We ran r2SCAN+rVV10 on a slab model of the orthorhombic Pca21 HfO2 (001) surface (free-standing, 6 cation layers) (polar axis along c, 1×2 supercell (52 Å²) with 2 OH⁻ adsorbed on the positive surface and 2 H⁺ on the negative, 1 Si substituting for Hf in the positive surface's outermost cation layer) (remark: not checked against measurements) and found that its Si solution energy E_sol (α-cristobalite as source, monoclinic HfO2 as by-product) is -0.004 eV per Si.